At the hybrid DFT (HSE06) level, Ga₂Cr₂YC in P4/mmm, No. 123 shows a mean density of states in a window of roughly ±0.2 eV centred on E_F of 0.251 states/eV per atom, a spin polarisation near the Fermi level of 2.98 %, a VRH shear modulus G of 96.34 GPa, a Young's modulus E in the Hill approximation of 229.5 GPa, a C11 of 298.4 GPa and a C12 of 72.13 GPa.
According to r2SCAN+rVV10, Pd₃CdMgSi in R3m, No. 160 (under uniaxial strain of -0.8% in the [1-100] direction) has a mean density of states in a window of roughly ±0.2 eV centred on E_F of 0.196 states/eV per atom.
At the hybrid DFT (HSE06) level, ordered Mg₂PdSn₀.₅Ge₀.₅ in P-6m2, No. 187 shows a mean density of states in a window of roughly ±0.2 eV centred on E_F of 0.204 states/eV per atom.
According to AM05, Pt₂HfCa in P4/mmm, No. 123 has a mean density of states in a window of roughly ±0.2 eV centred on E_F of 0.522 states/eV per atom and a mean carrier speed at the Fermi energy of 5.684 10⁵ m/s.
According to WC, Al₂GaZr in I4/mmm, No. 139 (at 15 GPa) has a mean density of states in a window of roughly ±0.2 eV centred on E_F of 0.297 states/eV per atom and a mean carrier speed at the Fermi energy of 6.713 10⁵ m/s.
At the BLYP level, ReMoSi in P-62m, No. 189 shows a mean density of states in a window of roughly ±0.2 eV centred on E_F of 0.515 states/eV per atom.
According to DFT-LDA, Al₅In in Pmmm, No. 47 (remark: doubtful) has a mean density of states in a window of roughly ±0.2 eV centred on E_F of 0.388 states/eV per atom.
At the DFT (r2SCAN) level, AlPtCaLa in R3m, No. 160 shows a mean density of states in a window of roughly ±0.2 eV centred on E_F of 1.023 states/eV per atom, an unscreened plasma energy averaged over polarisation directions of 2.398 eV, an in-plane Drude plasma frequency of 2.843 eV, a c-axis Drude plasma frequency of 1.043 eV, a bulk resistivity × MFP, directional mean of 29.56 10⁻¹⁶ Ω m² and a bulk resistivity × MFP, basal plane of 22.12 10⁻¹⁶ Ω m².
According to r2SCAN+rVV10, SnLiCo₂ in Fm-3m, No. 225 (in the unit cell of Co₂FeSn) has a mean density of states in a window of roughly ±0.2 eV centred on E_F of 0.510 states/eV per atom, a mean carrier speed at the Fermi energy of 4.491 10⁵ m/s and a maximum site-projected spin moment of 0.000 μB.
At the PBEsol+SOC level, Mn2FeGa in P4/mmm shows a mean density of states in a window of roughly ±0.2 eV centred on E_F of 0.821 states/eV per atom, a maximum site-projected spin moment of 1.915 μB and a maximum absolute local orbital moment of 0.043 μB.
According to TM, Au₂AgY in P4/mmm, No. 123 (in the unit cell of YRhAu₂) has a mean density of states in a window of roughly ±0.2 eV centred on E_F of 0.633 states/eV per atom and a mean carrier speed at the Fermi energy of 5.405 10⁵ m/s.
At the optPBE-vdW level, Ti3Ir2NiInAl2 in Amm2 shows a mean density of states in a window of roughly ±0.2 eV centred on E_F of 0.346 states/eV per atom.